DFT results

rev-vdW-DF2 gives HCOOH* → HCO* + OH* on PF3-precovered Rh(111) (3.0 PF3/nm²) (A = 1.01 nm²) (remark: this method missed its lab check on clean surfaces' barriers; the barrier may be too high, as the path starts above the reactants' lowest state; any barrier to entering the layer is left out) an apparent activation energy relative to the gas-phase reactant of -0.21 eV.
RPBE//rev-vdW-DF2 gives the reaction Mo((CH3)3CN)2(N(CH3)2)2* → Mo((CH3)3CN)(N(CH3)2)2* + (CH3)3CN* on Mo(321) precovered with 1.8 (CH3)3CN per nm² (A = 1.67 nm²) an apparent activation energy relative to the gas-phase reactant of 1.77 eV.
r2SCAN+rVV10//rev-vdW-DF2 predicts that the reaction NH3* → NH2* + H* on Ir(211) precovered with 1.6 hfac per nm² (1.82 nm² cell, hfac: hexafluoroacetylacetonate) (remark: the same calculation in rev-vdW-DF2 missed its lab check on clean surfaces' barriers; any barrier to entering the layer is left out) has an apparent activation energy relative to the gas-phase reactant of -0.82 eV.
optB88-vdW//rev-vdW-DF2 predicts that the reaction Ru(cod)(CO)3* → Ru(cyclo[CCH2CH2CHCHCH2CH2CH])(CO)3* + H* on Ru(0001) precovered with 7.5 O per nm² (1.59 nm² cell, cod: 1,5-cyclooctadiene) (remark: the same calculation in rev-vdW-DF2 missed its lab check on clean surfaces' barriers) has an apparent activation energy relative to the gas-phase reactant of -1.99 eV and an ETS(covered) − ETS(clean), both relative to the gas phase of 1.44 eV.